Relaxed structures from a DFT study of acetylacetone (enol) adsorbed on fluorinated α-Al2O3(1-102), with 8.2 terminal F and 8.2 bridging F per nm²

They can include metastable forms and reference structures, such as a clean host or a free molecule. Learned potentials proposed many of the starting structures, and made any amorphous part.

A slab (Al60C5F40H8O72), relaxed in r2SCAN+rVV10 with the first 60 atoms held:
185
Lattice="10.7983 0 0 0.6738 11.2722 0 0 0 33" pbc="T T F"
F 8.85 0.266 5
F 0.411 1.904 5.001
F 4.666 2.52 5.001
F 7.024 4.159 5.001
F 0.482 4.775 5.001
F 2.84 6.413 5.001
F 7.095 7.029 5
F 9.453 8.667 5.001
F 2.911 9.284 5.001
F 5.269 10.922 5.001
F 1.98 0.335 6.452
F 6.678 0.714 6.452
F 8.594 2.59 6.452
F 2.493 2.968 6.452
F 4.409 4.844 6.452
F 9.107 5.222 6.452
F 11.023 7.099 6.452
F 4.922 7.477 6.452
F 6.838 9.353 6.452
F 0.738 9.731 6.452
Al 8.525 0.551 6.565
Al 0.829 1.789 6.566
Al 4.34 2.805 6.566
Al 7.442 4.043 6.566
Al 10.954 5.06 6.566
Al 3.258 6.297 6.566
Al 6.769 7.314 6.565
Al 9.871 8.552 6.565
Al 2.585 9.569 6.565
Al 5.686 10.806 6.566
O 10.213 0.896 7.395
O 4.372 1.134 7.395
O 6.029 3.15 7.395
O 10.986 3.389 7.395
O 1.844 5.405 7.395
O 6.801 5.643 7.395
O 8.458 7.659 7.395
O 2.617 7.898 7.395
O 4.273 9.914 7.395
O 9.231 10.152 7.395
Al 2.865 0.33 8.176
Al 6.187 1.45 8.176
Al 9.479 2.585 8.176
Al 2.002 3.704 8.176
Al 5.295 4.839 8.176
Al 8.616 5.959 8.176
Al 1.11 7.094 8.176
Al 4.431 8.213 8.176
Al 7.724 9.348 8.176
Al 11.045 10.468 8.176
O 8.004 1.367 8.489
O 1.796 1.802 8.488
O 3.819 3.622 8.489
O 8.411 4.057 8.489
O 10.433 5.876 8.489
O 4.226 6.311 8.489
O 6.248 8.13 8.489
O 10.84 8.565 8.489
O 2.063 10.385 8.489
O 6.655 10.82 8.489
O 10.092 2.148 9.85
O 5.907 4.408 9.849
O 7.92 6.244 9.847
O 1.73 6.669 9.849
O 5.49 1.725 9.852
O 1.307 3.98 9.851
O 3.744 8.492 9.853
O 8.334 8.921 9.856
O 10.349 10.741 9.854
O 4.153 11.175 9.852
Al 8.588 0.932 10.193
Al 1.104 2.057 10.191
Al 4.401 3.189 10.194
Al 7.72 4.303 10.198
Al 11.018 5.437 10.188
Al 3.545 6.558 10.192
Al 6.836 7.693 10.193
Al 10.151 8.809 10.188
Al 2.654 9.941 10.19
Al 5.971 11.069 10.192
O 7.097 0.091 10.924
O 1.231 0.349 10.917
O 2.908 2.349 10.917
O 7.843 2.592 10.913
O 9.53 4.587 10.863
O 3.654 4.85 10.893
O 5.351 6.861 10.92
O 10.28 7.113 10.9
O 1.161 9.115 10.923
O 6.095 9.367 10.928
Al 3.033 0.646 11.623
Al 6.348 1.774 11.63
Al 9.641 2.918 11.635
Al 2.166 4.035 11.633
Al 5.483 5.146 11.637
Al 8.783 6.258 11.613
Al 1.289 7.394 11.625
Al 4.61 8.523 11.649
Al 7.888 9.648 11.645
Al 11.208 10.788 11.624
O 4.844 0.538 11.975
O 9.45 0.968 11.978
O 0.659 2.799 11.979
O 5.259 3.212 11.981
O 7.287 5.032 11.965
O 1.085 5.487 11.982
O 3.104 7.307 11.976
O 7.718 7.74 12.002
O 9.709 9.557 11.983
O 3.516 9.987 11.976
O 9.392 5.792 13.223
O 2.349 0.892 13.34
O 8.957 3.147 13.341
O 2.734 3.578 13.346
O 4.705 5.371 13.274
O 0.609 7.665 13.338
O 0.997 10.361 13.35
O 6.919 1.333 13.351
O 5.205 8.103 13.361
O 7.234 9.937 13.365
Al 5.443 0.134 13.64
Al 8.736 1.28 13.628
Al 1.283 2.37 13.637
Al 3.73 6.84 13.634
Al 10.334 9.107 13.625
Al 2.824 10.262 13.638
Al 4.578 3.533 13.661
Al 7.941 4.766 13.738
Al 11.099 5.786 13.65
Al 7.078 7.871 13.719
O 10.585 1.587 14.44
O 2.194 6.078 14.437
O 7.019 6.24 14.355
O 2.982 8.573 14.413
O 4.637 10.588 14.434
O 9.593 10.867 14.429
O 4.725 1.796 14.455
O 6.35 3.822 14.483
O 0.523 4.098 14.458
O 8.893 8.375 14.535
Al 8.127 9.982 15.062
Al 3.306 0.912 15.246
Al 9.883 3.191 15.184
Al 2.227 4.409 15.207
Al 1.594 7.658 15.218
Al 4.695 8.88 15.182
Al 11.29 11.188 15.193
Al 6.418 2.178 15.255
F 6.363 0.085 15.429
F 8.258 1.951 15.376
F 2.141 2.356 15.375
F 4.034 4.223 15.372
F 8.734 4.507 15.387
Al 5.818 5.422 15.362
F 4.591 6.843 15.372
F 6.538 8.747 15.367
F 11.242 9.153 15.388
F 2.325 11.007 15.38
F 10.719 6.721 15.503
Al 9.345 7.782 16.392
F 8.059 6.838 16.75
F 8.634 9.507 16.66
F 10.26 0.102 16.791
F 3.649 0.805 16.842
F 10.29 3.03 16.805
F 1.898 4.638 16.807
F 2.122 7.585 16.776
F 4.404 9.174 16.771
F 6.143 2.327 16.86
F 5.934 5.204 16.973
H 10.184 4.419 17.687
O 10.391 8.055 17.749
O 10.226 5.358 17.985
H 1.947 9.315 18.548
C 11.172 7.952 18.754
H 1.376 3.721 18.924
C 11.045 5.491 18.996
H 11.219 10.063 19.005
C 1.059 9.2 19.181
C 0.633 6.748 19.418
C 0.743 4.251 19.641
H 10.702 3.595 19.884
H 1.387 9.152 20.217
H 1.305 6.792 20.261
H 1.317 4.465 20.537

A slab (Al60C5F40H8O72), relaxed in r2SCAN+rVV10 with the first 60 atoms held:
185
Lattice="10.7983 0 0 0.6738 11.2722 0 0 0 33" pbc="T T F"
F 8.85 0.266 5
F 0.411 1.904 5.001
F 4.666 2.52 5.001
F 7.024 4.159 5.001
F 0.482 4.775 5.001
F 2.84 6.413 5.001
F 7.095 7.029 5
F 9.453 8.667 5.001
F 2.911 9.284 5.001
F 5.269 10.922 5.001
F 1.98 0.335 6.452
F 6.678 0.714 6.452
F 8.594 2.59 6.452
F 2.493 2.968 6.452
F 4.409 4.844 6.452
F 9.107 5.222 6.452
F 11.023 7.099 6.452
F 4.922 7.477 6.452
F 6.838 9.353 6.452
F 0.738 9.731 6.452
Al 8.525 0.551 6.565
Al 0.829 1.789 6.566
Al 4.34 2.805 6.566
Al 7.442 4.043 6.566
Al 10.954 5.06 6.566
Al 3.258 6.297 6.566
Al 6.769 7.314 6.565
Al 9.871 8.552 6.565
Al 2.585 9.569 6.565
Al 5.686 10.806 6.566
O 10.213 0.896 7.395
O 4.372 1.134 7.395
O 6.029 3.15 7.395
O 10.986 3.389 7.395
O 1.844 5.405 7.395
O 6.801 5.643 7.395
O 8.458 7.659 7.395
O 2.617 7.898 7.395
O 4.273 9.914 7.395
O 9.231 10.152 7.395
Al 2.865 0.33 8.176
Al 6.187 1.45 8.176
Al 9.479 2.585 8.176
Al 2.002 3.704 8.176
Al 5.295 4.839 8.176
Al 8.616 5.959 8.176
Al 1.11 7.094 8.176
Al 4.431 8.213 8.176
Al 7.724 9.348 8.176
Al 11.045 10.468 8.176
O 8.004 1.367 8.489
O 1.796 1.802 8.488
O 3.819 3.622 8.489
O 8.411 4.057 8.489
O 10.433 5.876 8.489
O 4.226 6.311 8.489
O 6.248 8.13 8.489
O 10.84 8.565 8.489
O 2.063 10.385 8.489
O 6.655 10.82 8.489
O 5.493 1.726 9.85
O 10.091 2.154 9.849
O 1.307 3.99 9.847
O 5.915 4.415 9.849
O 4.152 11.166 9.849
O 7.928 6.237 9.853
O 1.72 6.667 9.856
O 3.735 8.487 9.854
O 8.336 8.92 9.852
O 10.347 10.742 9.852
Al 8.587 0.934 10.194
Al 1.107 2.048 10.198
Al 4.405 3.181 10.187
Al 7.731 4.303 10.192
Al 11.021 5.437 10.193
Al 3.536 6.555 10.188
Al 6.838 7.688 10.191
Al 10.154 8.816 10.191
Al 2.647 9.951 10.194
Al 5.962 11.076 10.191
O 7.093 0.094 10.915
O 1.228 0.337 10.909
O 2.917 2.333 10.861
O 7.84 2.596 10.894
O 9.536 4.606 10.921
O 3.667 4.859 10.902
O 5.346 6.861 10.925
O 10.279 7.113 10.928
O 1.156 9.108 10.925
O 6.089 9.367 10.92
Al 3.027 0.665 11.637
Al 6.353 1.777 11.633
Al 9.671 2.89 11.639
Al 2.169 4.001 11.614
Al 5.473 5.138 11.624
Al 8.794 6.27 11.648
Al 1.273 7.395 11.643
Al 4.593 8.537 11.624
Al 7.889 9.666 11.626
Al 11.208 10.792 11.632
O 4.844 0.546 11.978
O 9.444 0.957 11.981
O 0.675 2.778 11.967
O 5.271 3.231 11.978
O 7.289 5.052 11.975
O 1.105 5.486 12.002
O 3.095 7.302 11.98
O 7.7 7.734 11.978
O 9.7 9.556 11.976
O 3.51 9.987 11.978
O 2.783 3.537 13.224
O 2.336 0.895 13.332
O 6.921 1.32 13.342
O 8.896 3.115 13.281
O 4.795 5.406 13.344
O 7.204 9.911 13.346
O 9.39 5.848 13.361
O 0.616 7.683 13.364
O 5.18 8.102 13.356
O 0.976 10.35 13.352
Al 5.464 0.125 13.642
Al 4.491 3.515 13.643
Al 7.914 4.581 13.631
Al 3.722 6.855 13.619
Al 7.01 8.011 13.641
Al 10.297 9.155 13.642
Al 2.798 10.316 13.631
Al 8.758 1.273 13.661
Al 1.339 2.501 13.744
Al 0.46 5.612 13.714
O 6.38 3.818 14.427
O 0.414 3.984 14.36
O 7.168 6.322 14.41
O 8.819 8.332 14.44
O 2.977 8.613 14.416
O 4.642 10.608 14.438
O 10.533 1.565 14.483
O 4.714 1.84 14.459
O 2.278 6.122 14.527
O 9.582 10.811 14.458
Al 1.513 7.737 15.049
Al 6.405 2.159 15.234
Al 5.779 5.398 15.194
Al 8.88 6.622 15.18
Al 4.672 8.946 15.182
Al 3.294 0.939 15.25
Al 9.994 3.162 15.345
Al 8.162 9.933 15.255
Al 11.277 11.197 15.259
F 6.335 0.111 15.386
F 8.216 1.971 15.378
F 2.126 2.242 15.393
F 8.771 4.591 15.366
F 10.731 6.489 15.368
F 4.604 6.868 15.393
F 6.498 8.754 15.388
F 11.222 9.099 15.435
F 2.313 10.964 15.379
F 4.104 4.45 15.518
Al 2.744 5.556 16.345
F 2.048 7.252 16.65
F 6.315 5.341 16.748
F 3.75 0.722 16.816
F 6.064 2.458 16.816
F 1.521 4.551 16.768
F 8.62 6.892 16.782
F 4.265 9.037 16.778
F 8.521 9.794 16.843
F 10.31 0.08 16.86
F 10.13 2.986 16.962
O 3.793 5.787 17.776
H 4.135 2.984 17.93
H 4.805 7.312 18.125
H 2.634 3.596 18.629
O 5.649 7.528 18.57
C 3.718 3.588 18.745
C 4.279 4.956 18.66
H 8.112 6.687 19.119
C 6.052 6.532 19.306
C 5.345 5.344 19.461
H 4.002 3.102 19.675
C 7.372 6.76 19.925
H 5.748 4.611 20.142
H 7.436 7.774 20.321
H 7.598 6.024 20.69

A slab (Al60C5F40H8O72), relaxed in r2SCAN+rVV10 with the first 60 atoms held:
185
Lattice="10.7983 0 0 0.6738 11.2722 0 0 0 33" pbc="T T F"
F 8.85 0.266 5
F 0.411 1.904 5.001
F 4.666 2.52 5.001
F 7.024 4.159 5.001
F 0.482 4.775 5.001
F 2.84 6.413 5.001
F 7.095 7.029 5
F 9.453 8.667 5.001
F 2.911 9.284 5.001
F 5.269 10.922 5.001
F 1.98 0.335 6.452
F 6.678 0.714 6.452
F 8.594 2.59 6.452
F 2.493 2.968 6.452
F 4.409 4.844 6.452
F 9.107 5.222 6.452
F 11.023 7.099 6.452
F 4.922 7.477 6.452
F 6.838 9.353 6.452
F 0.738 9.731 6.452
Al 8.525 0.551 6.565
Al 0.829 1.789 6.566
Al 4.34 2.805 6.566
Al 7.442 4.043 6.566
Al 10.954 5.06 6.566
Al 3.258 6.297 6.566
Al 6.769 7.314 6.565
Al 9.871 8.552 6.565
Al 2.585 9.569 6.565
Al 5.686 10.806 6.566
O 10.213 0.896 7.395
O 4.372 1.134 7.395
O 6.029 3.15 7.395
O 10.986 3.389 7.395
O 1.844 5.405 7.395
O 6.801 5.643 7.395
O 8.458 7.659 7.395
O 2.617 7.898 7.395
O 4.273 9.914 7.395
O 9.231 10.152 7.395
Al 2.865 0.33 8.176
Al 6.187 1.45 8.176
Al 9.479 2.585 8.176
Al 2.002 3.704 8.176
Al 5.295 4.839 8.176
Al 8.616 5.959 8.176
Al 1.11 7.094 8.176
Al 4.431 8.213 8.176
Al 7.724 9.348 8.176
Al 11.045 10.468 8.176
O 8.004 1.367 8.489
O 1.796 1.802 8.488
O 3.819 3.622 8.489
O 8.411 4.057 8.489
O 10.433 5.876 8.489
O 4.226 6.311 8.489
O 6.248 8.13 8.489
O 10.84 8.565 8.489
O 2.063 10.385 8.489
O 6.655 10.82 8.489
O 5.488 1.729 9.847
O 5.909 4.41 9.849
O 3.727 8.489 9.848
O 8.346 8.92 9.848
O 10.096 2.153 9.854
O 1.308 3.983 9.852
O 7.922 6.231 9.85
O 1.716 6.671 9.854
O 10.354 10.741 9.858
O 4.149 11.181 9.851
Al 8.587 0.924 10.188
Al 1.112 2.046 10.193
Al 4.408 3.186 10.189
Al 7.726 4.306 10.192
Al 11.015 5.445 10.193
Al 3.534 6.569 10.191
Al 6.834 7.689 10.197
Al 10.151 8.817 10.195
Al 2.652 9.948 10.193
Al 5.967 11.062 10.188
O 7.098 0.091 10.886
O 1.233 0.346 10.929
O 2.915 2.35 10.916
O 7.85 2.599 10.916
O 9.53 4.6 10.91
O 3.66 4.859 10.91
O 5.335 6.852 10.905
O 10.273 7.118 10.93
O 1.157 9.12 10.933
O 6.074 9.354 10.862
Al 3.059 0.644 11.631
Al 6.341 1.752 11.618
Al 9.655 2.897 11.627
Al 2.172 4.028 11.62
Al 5.468 5.156 11.624
Al 8.766 6.288 11.644
Al 1.277 7.418 11.648
Al 4.622 8.526 11.638
Al 7.877 9.651 11.618
Al 11.207 10.772 11.649
O 4.856 0.54 11.985
O 9.456 0.967 11.986
O 0.673 2.797 11.979
O 5.269 3.222 11.969
O 7.276 5.035 11.973
O 1.084 5.482 11.975
O 3.091 7.302 11.976
O 7.68 7.727 11.971
O 9.704 9.582 12.01
O 3.524 9.987 11.973
O 7.15 9.902 13.227
O 6.938 1.325 13.297
O 2.77 3.591 13.335
O 4.79 5.391 13.334
O 9.373 5.776 13.322
O 5.182 8.082 13.334
O 2.372 0.89 13.354
O 8.971 3.14 13.355
O 0.589 7.676 13.364
O 1.014 10.384 13.372
Al 8.702 1.241 13.62
Al 1.317 2.375 13.635
Al 4.595 3.495 13.639
Al 7.872 4.618 13.644
Al 0.379 5.753 13.632
Al 3.739 6.876 13.632
Al 2.865 10.26 13.636
Al 5.557 0.069 13.673
Al 7.066 8.135 13.743
Al 10.159 9.116 13.723
O 10.62 1.586 14.425
O 0.566 4.063 14.426
O 2.211 6.078 14.414
O 8.822 8.178 14.37
O 2.973 8.585 14.424
O 4.741 1.819 14.454
O 6.387 3.808 14.456
O 7.168 6.27 14.467
O 4.657 10.592 14.46
O 9.59 10.914 14.557
Al 11.37 11.159 15.055
Al 3.35 0.917 15.241
Al 9.939 3.169 15.168
Al 2.255 4.415 15.222
Al 5.738 5.423 15.248
Al 8.851 6.631 15.213
Al 1.544 7.693 15.159
Al 4.674 8.904 15.258
F 8.244 2.019 15.375
Al 6.356 2.162 15.361
F 2.19 2.372 15.373
F 4.085 4.256 15.383
F 8.802 4.596 15.402
F 10.688 6.441 15.362
F 4.544 6.839 15.371
F 6.412 8.647 15.396
F 11.188 9.139 15.366
F 2.323 11.027 15.433
F 6.449 0.264 15.462
Al 8.907 10.999 16.398
F 10.049 0.003 16.673
F 3.722 0.815 16.83
F 10.31 2.932 16.758
F 1.906 4.654 16.807
F 1.827 7.54 16.774
F 4.186 9.178 16.799
F 8.643 9.424 16.814
F 5.966 2.676 16.859
F 6.111 5.413 16.851
O 8.582 6.829 16.928
H 7.311 8.255 17.474
F 7.755 0.768 17.576
H 10.174 4.753 17.784
H 10.975 6.298 17.988
C 8.865 6.404 18.122
O 6.545 8.174 18.077
C 10.14 5.69 18.347
C 6.786 7.343 19.046
C 7.964 6.613 19.159
H 10.285 5.46 19.399
H 4.881 6.669 19.547
C 5.682 7.244 20.024
H 8.153 6.109 20.095
H 5.279 8.232 20.243
H 5.988 6.732 20.931
